Calculated properties

4H-carborundum, Si_C–Cᵢ center, lowest formation energy configuration for each q by HSE (remark: not checked against measurements) -> relaxation volume in charge state 0 23.2 Å^3, biaxial strain coefficient of the formation energy, (001) plane, tensile strain positive, charge state q = 0 -833 meV/%, lowest slope of formation energy vs. tensile strain among defect orientations, uniaxial stress along [100], charge 0 -405 meV/%, rate of change of the formation energy with uniaxial-stress tensile strain along [100], q = 0, highest value over orientations -186 meV/%
CuAu-I ordered InGaAs₂, Be_Ga–Si_In center, atomically ordered alloy, global-minimum geometry for each charge state q by r²SCAN (remark: not checked against measurements) -> relaxation volume in charge state 0 -28.1 Å^3, biaxial strain coefficient of the formation energy, (001) plane, tensile strain positive, charge state q = 0 98 meV/%, min ∂E_form/∂ε for uniaxial stress along tetragonal [100], tension positive, minimum taken over orientations, charge state q = 0 47 meV/%, max ∂E_form/∂ε for uniaxial stress along tetragonal [100], tension positive, maximum taken over orientations, charge state q = 0 49 meV/%
rutile tin(IV) oxide (space group P4₂/mnm), point defect Arᵢ, at the lowest point of the migration energy curve by GGA-PBEsol (remark: not checked against measurements) -> relaxation volume in charge state 0 13.2 Å^3
hexagonal La2O3 (space group P-3m1), Zr on La's site next to interstitial H, in its lowest form at each charge by r²SCAN (remark: not checked against measurements) -> relaxation volume at charge +2, Fermi level at the top of the valence band 3.1 Å^3, relaxation volume for q = +2, E_F at the CBM 3.7 Å^3, strain derivative of the defect formation energy, dE_f/dε, for biaxial tension in the (001) plane, q = +2, E_F at the VBM 122 meV/%, minimum ∂E_form/∂ε over orientations, uniaxial tension along [100] with lateral relaxation, charge state +2, Fermi level at E_v -10 meV/%, upper limit over orientations of the formation energy vs. tensile strain slope, uniaxial stress along [100], charge +2, Fermi energy at the valence band edge 40 meV/%
wurtzite GaN (space group P63mc), As on N's site next to interstitial Li, in its lowest form at each charge by r²SCAN (remark: the pair may not be bound; not checked against measurements) -> relaxation volume at charge +2, Fermi level at the top of the valence band 22.8 Å^3, relaxation volume for q = +2, E_F at the CBM 34.2 Å^3, strain derivative of the defect formation energy, dE_f/dε, for biaxial tension in the (001) plane, q = +2, E_F at the VBM -450 meV/%, minimum ∂E_form/∂ε over orientations, uniaxial tension along [100] with lateral relaxation, charge state +2, Fermi level at E_v -181 meV/%, upper limit over orientations of the formation energy vs. tensile strain slope, uniaxial stress along [100], charge +2, Fermi energy at the valence band edge -137 meV/%
hafnium zirconate (space group Pc), F_O–Ta_Hf center, atomically ordered alloy, global-minimum geometry for each charge state q by r²SCAN (remark: the pair may not be bound; not checked against measurements) -> relaxation volume at charge +2, Fermi level at the top of the valence band -1.2 Å^3, relaxation volume for q = +2, E_F at the CBM 3.0 Å^3, strain derivative of the defect formation energy, dE_f/dε, for biaxial tension in the (001) plane, q = +2, E_F at the VBM 1 meV/%, formation energy strain slope, uniaxial tension ∥ [100], q = +2, E_F − E_VBM = 0 -54 meV/%
α-Al2O3 (space group R-3c), Tc on Al's site, in its lowest form at each charge by HSE (remark: not checked against measurements) -> relaxation volume at charge -1, Fermi level at the top of the valence band 9.4 Å^3, relaxation volume for q = -1, E_F at the CBM 1.2 Å^3
zinc monoselenide, N_Se–Hᵢ center, lowest formation energy configuration for each q by r²SCAN (remark: not checked against measurements) -> relaxation volume in charge state 0 -11.5 Å^3, biaxial strain coefficient of the formation energy, (001) plane, tensile strain positive, charge state q = 0 39 meV/%, lowest slope of formation energy vs. tensile strain among defect orientations, uniaxial stress along [110], charge 0 1 meV/%, rate of change of the formation energy with uniaxial-stress tensile strain along [110], q = 0, highest value over orientations 38 meV/%
c-boron monoarsenide, point defect Bi_B, lowest formation energy configuration for each q by HSE (remark: not checked against measurements) -> relaxation volume at charge +1, Fermi level at the top of the valence band 28.5 Å^3, relaxation volume for q = +1, E_F at the CBM 27.4 Å^3, strain derivative of the defect formation energy, dE_f/dε, for biaxial tension in the (001) plane, q = +1, E_F at the VBM -395 meV/%, formation energy strain slope, uniaxial tension ∥ [110], q = +1, E_F − E_VBM = 0 -194 meV/%
monoclinic hafnium(IV) oxide, S_O–Sc_Hf center, lowest formation energy configuration for each q by r²SCAN (remark: not checked against measurements) -> relaxation volume at charge -1, Fermi level at the top of the valence band 5.1 Å^3, relaxation volume for q = -1, E_F at the CBM 4.3 Å^3, strain derivative of the defect formation energy, dE_f/dε, for biaxial tension in the (001) plane, q = -1, E_F at the VBM -284 meV/%, formation energy strain slope, uniaxial tension ∥ [100], q = -1, E_F − E_VBM = 0 -53 meV/%
aluminium nitride, Li_Al–Si_Al center, lowest formation energy configuration for each q by HSE (remark: not checked against measurements) -> relaxation volume at charge -1, Fermi level at the top of the valence band -0.5 Å^3, relaxation volume for q = -1, E_F at the CBM -7.5 Å^3, strain derivative of the defect formation energy, dE_f/dε, for biaxial tension in the (001) plane, q = -1, E_F at the VBM -115 meV/%, minimum ∂E_form/∂ε over orientations, uniaxial tension along [100] with lateral relaxation, charge state -1, Fermi level at E_v -53 meV/%, upper limit over orientations of the formation energy vs. tensile strain slope, uniaxial stress along [100], charge -1, Fermi energy at the valence band edge -33 meV/%
elemental silicon, Au_Si–Sb_Si center, lowest formation energy configuration for each q by HSE -> relaxation volume at charge -1, Fermi level at the top of the valence band 15.0 Å^3, relaxation volume for q = -1, E_F at the CBM 17.8 Å^3, lower bound over defect orientations of the formation energy change per unit tensile biaxial strain in the (001) plane, charge -1, Fermi level at VBM -159 meV/%, upper bound over defect orientations of the formation energy change per unit tensile biaxial strain in the (001) plane, charge -1, Fermi level at VBM -93 meV/%, minimum ∂E_form/∂ε over orientations, uniaxial tension along [110] with lateral relaxation, charge state -1, Fermi level at E_v -97 meV/%, upper limit over orientations of the formation energy vs. tensile strain slope, uniaxial stress along [110], charge -1, Fermi energy at the valence band edge -18 meV/%
hafnium(IV) silicate (space group I4₁/amd), F_O–P_Si center, lowest formation energy configuration for each q by r²SCAN (remark: the pair may not be bound; not checked against measurements) -> relaxation volume at charge +2, Fermi level at the top of the valence band 1.2 Å^3, relaxation volume for q = +2, E_F at the CBM 9.1 Å^3, strain derivative of the defect formation energy, dE_f/dε, for biaxial tension in the (001) plane, q = +2, E_F at the VBM -39 meV/%, minimum ∂E_form/∂ε over orientations, uniaxial tension along [100] with lateral relaxation, charge state +2, Fermi level at E_v -45 meV/%, upper limit over orientations of the formation energy vs. tensile strain slope, uniaxial stress along [100], charge +2, Fermi energy at the valence band edge 8 meV/%
gallium monoarsenide, point defect Rhᵢ, lowest formation energy configuration for each q by r²SCAN -> relaxation volume at charge -1, Fermi level at the top of the valence band 11.4 Å^3, relaxation volume for q = -1, E_F at the CBM -6.3 Å^3, strain derivative of the defect formation energy, dE_f/dε, for biaxial tension in the (001) plane, q = -1, E_F at the VBM -59 meV/%, minimum ∂E_form/∂ε over orientations, uniaxial tension along [110] with lateral relaxation, charge state -1, Fermi level at E_v -31 meV/%, upper limit over orientations of the formation energy vs. tensile strain slope, uniaxial stress along [110], charge -1, Fermi energy at the valence band edge -27 meV/%
low quartz (silicon(IV) oxide), Ge_Si–Oᵢ center, lowest formation energy configuration for each q by r²SCAN (remark: not checked against measurements) -> relaxation volume at charge -2, Fermi level at the top of the valence band 35.1 Å^3, relaxation volume for q = -2, E_F at the CBM 5.3 Å^3, strain derivative of the defect formation energy, dE_f/dε, for biaxial tension in the (001) plane, q = -2, E_F at the VBM -211 meV/%, minimum ∂E_form/∂ε over orientations, uniaxial tension along [100] with lateral relaxation, charge state -2, Fermi level at E_v -115 meV/%, upper limit over orientations of the formation energy vs. tensile strain slope, uniaxial stress along [100], charge -2, Fermi energy at the valence band edge -73 meV/%
zinc telluride, point defect Oᵢ, at the lowest point of the migration energy curve by HSE (remark: not checked against measurements) -> relaxation volume at charge -2, Fermi level at the top of the valence band 10.6 Å^3, relaxation volume for q = -2, E_F at the CBM -24.4 Å^3
beta-gallium sesquioxide, Si_Ga–Zn_Ga center, lowest formation energy configuration for each q by DD-r2SCAN (remark: not checked against measurements) -> relaxation volume in charge state 0 -2.2 Å^3, biaxial strain coefficient of the formation energy, (001) plane, tensile strain positive, charge state q = 0 23 meV/%, strain derivative of the defect formation energy under uniaxial tension along [100], charge state 0 1 meV/%
rhombohedral lanthanum aluminium oxide, N_O–N_O center, lowest formation energy configuration for each q by DD-r2SCAN (remark: rough, as the host's stress is far from linear; depends on the cell's size; not checked against measurements) -> relaxation volume at charge +4, Fermi level at the top of the valence band 19.5 Å^3, relaxation volume for q = +4, E_F at the CBM 14.2 Å^3, strain derivative of the defect formation energy, dE_f/dε, for biaxial tension in the (001) plane, q = +4, E_F at the VBM -351 meV/%, minimum ∂E_form/∂ε over orientations, uniaxial tension along [100] with lateral relaxation, charge state +4, Fermi level at E_v -116 meV/%, upper limit over orientations of the formation energy vs. tensile strain slope, uniaxial stress along [100], charge +4, Fermi energy at the valence band edge -50 meV/%
baddeleyite (zirconium(IV) oxide), point defect Mo_Zr, lowest formation energy configuration for each q by r²SCAN (remark: not checked against measurements) -> relaxation volume at charge +1, Fermi level at the top of the valence band -5.3 Å^3, relaxation volume for q = +1, E_F at the CBM -5.2 Å^3
wurtzite BeO (space group P63mc), B on Be's site next to interstitial H, in its lowest form at each charge by DD-r2SCAN (remark: the pair may not be bound; not checked against measurements) -> relaxation volume at charge +2, Fermi level at the top of the valence band 3.2 Å^3, relaxation volume for q = +2, E_F at the CBM 19.5 Å^3, strain derivative of the defect formation energy, dE_f/dε, for biaxial tension in the (001) plane, q = +2, E_F at the VBM 56 meV/%, minimum ∂E_form/∂ε over orientations, uniaxial tension along [100] with lateral relaxation, charge state +2, Fermi level at E_v 19 meV/%, upper limit over orientations of the formation energy vs. tensile strain slope, uniaxial stress along [100], charge +2, Fermi energy at the valence band edge 26 meV/%
gallium(III) antimonide, Zn_Ga–V_Sb center, lowest formation energy configuration for each q by r²SCAN (remark: not checked against measurements) -> relaxation volume at charge +2, Fermi level at the top of the valence band 26.0 Å^3, relaxation volume for q = +2, E_F at the CBM 71.3 Å^3, strain derivative of the defect formation energy, dE_f/dε, for biaxial tension in the (001) plane, q = +2, E_F at the VBM -100 meV/%, minimum ∂E_form/∂ε over orientations, uniaxial tension along [110] with lateral relaxation, charge state +2, Fermi level at E_v -56 meV/%, upper limit over orientations of the formation energy vs. tensile strain slope, uniaxial stress along [110], charge +2, Fermi energy at the valence band edge -41 meV/%
Al (space group Fm-3m), S on Al's site by RPBE (remark: the same calculation in PBEsol missed its lab check) -> relaxation volume ΔV_rel 6.9 Å^3, lowest (most negative or least positive) strain derivative of the formation energy among defect orientations, (111) biaxial tension -63 meV/%, max. slope of formation energy vs. (111) in-plane biaxial tensile strain across orientational variants of the defect -26 meV/%, formation energy change per unit tensile strain under [100] uniaxial stress -10 meV/%
indium monophosphide, point defect Crᵢ, at the lowest point of the migration energy curve by GGA-PBEsol (remark: the same calculation in r2SCAN missed its lab check) -> relaxation volume at charge +1, Fermi level at the top of the valence band 9.7 Å^3, relaxation volume for q = +1, E_F at the CBM 22.5 Å^3
Nb (space group Im-3m), F migration by the interstitial mechanism, at the highest saddle for diffusion in three dimensions, F next to 4 Nb by r²SCAN (remark: rough, from a coarse k-mesh) -> relaxation volume ΔV_rel 12.5 Å^3
bixbyite diindium trioxide (space group Ia3̄), Mg_In–Mg_In center, lowest formation energy configuration for each q by DD-r2SCAN (remark: not checked against measurements) -> relaxation volume in charge state 0 -7.3 Å^3, lower bound over defect orientations of the formation energy change per unit tensile biaxial strain in the (001) plane, defect charge 0 41 meV/%, upper bound over defect orientations of the formation energy change per unit tensile biaxial strain in the (001) plane, defect charge 0 169 meV/%, lowest slope of formation energy vs. tensile strain among defect orientations, uniaxial stress along [110], charge 0 7 meV/%, rate of change of the formation energy with uniaxial-stress tensile strain along [110], q = 0, highest value over orientations 91 meV/%
zirconium disilicide (space group Cmcm), Cl interstitial migration, stable configuration: substitutional Cl plus the Si it ejects, evaluated at the highest-energy saddle for three-dimensional diffusion, 2 Si and 3 Zr around Cl, host Si shifted out of lattice positions by r²SCAN (remark: rough, from a coarse k-mesh) -> relaxation volume ΔV_rel 30.4 Å^3
OsAl (space group Pm3̄m), He interstitial migration, at the highest-energy saddle point for 3D diffusion, He coordinated by 1 Os and 2 Al by r²SCAN (remark: rough, from a coarse k-mesh) -> relaxation volume ΔV_rel 7.9 Å^3
sphalerite (zinc monosulfide), Ag_Zn–Hᵢ center, lowest formation energy configuration for each q by DD-r2SCAN (remark: not checked against measurements) -> relaxation volume at charge +1, Fermi level at the top of the valence band 17.4 Å^3, relaxation volume for q = +1, E_F at the CBM 27.2 Å^3, lower bound over defect orientations of the formation energy change per unit tensile biaxial strain in the (001) plane, charge +1, Fermi level at VBM -100 meV/%, upper bound over defect orientations of the formation energy change per unit tensile biaxial strain in the (001) plane, charge +1, Fermi level at VBM -54 meV/%, minimum ∂E_form/∂ε over orientations, uniaxial tension along [110] with lateral relaxation, charge state +1, Fermi level at E_v -69 meV/%, upper limit over orientations of the formation energy vs. tensile strain slope, uniaxial stress along [110], charge +1, Fermi energy at the valence band edge -8 meV/%
zircon (ZrSiO₄), N_O–P_Si center, lowest formation energy configuration for each q by r²SCAN (remark: not checked against measurements) -> relaxation volume at charge -2, Fermi level at the top of the valence band 8.5 Å^3, relaxation volume for q = -2, E_F at the CBM -0.3 Å^3, strain derivative of the defect formation energy, dE_f/dε, for biaxial tension in the (001) plane, q = -2, E_F at the VBM -40 meV/%, minimum ∂E_form/∂ε over orientations, uniaxial tension along [100] with lateral relaxation, charge state -2, Fermi level at E_v -25 meV/%, upper limit over orientations of the formation energy vs. tensile strain slope, uniaxial stress along [100], charge -2, Fermi energy at the valence band edge -14 meV/%
cubic scandium sesquioxide (space group Ia3̄), Y_Sc–V_Sc center, at the lowest point of the migration energy curve by HSE (remark: a rival form or path lies close; not checked against measurements) -> relaxation volume at charge -3, Fermi level at the top of the valence band 17.6 Å^3, relaxation volume for q = -3, E_F at the CBM 13.7 Å^3
gallium monophosphide, point defect Znᵢ, at the lowest point of the migration energy curve by GGA-PBEsol (remark: a rival form or path lies close; not checked against measurements) -> relaxation volume in charge state 0 15.6 Å^3
TiAlN₂ (space group I4₁/amd), P at a vacancy trap on the Al sublattice, P coordinated to 3 N, one Ti atom shifted from its own site onto the Al sublattice by r²SCAN (remark: rough, from a coarse k-mesh) -> relaxation volume ΔV_rel 5.0 Å^3